First-principles data

| Compound | Symmetry | Case | Theory | Remark | Result |
|---|---|---|---|---|---|
| Al8SbAs7 | F-43m | interstitial Ar, an ordered alloy | r²SCAN | - | net atomic charge of Ar from Bader analysis, defect charge state 0 -0.23 e |
| AlIn$_{3}$As$_{4}$ | P$\bar{4}$3m, no. 215 | Ar at an interstitial site ($\mathrm{Ar_{i}}$), atomically ordered alloy | r2SCAN+rVV10 | - | net atomic charge of Ar from Bader analysis, defect charge state +2 -0.08 e; net atomic charge of Ar from Bader analysis, defect charge state 0 -0.17 e |
| ferroelectric strontium bismuth tantalum oxide | - | Ar at an interstitial site ($\mathrm{Ar_{i}}$) | r²SCAN | the guest may have taken a host atom's site | net atomic charge of Ar from Bader analysis, defect charge state +2 -0.01 e |
| Al4Sb3As | P-43m | interstitial Ar, an ordered alloy | r2SCAN+rVV10 | - | net atomic charge of Ar from Bader analysis, defect charge state 0 -0.21 e |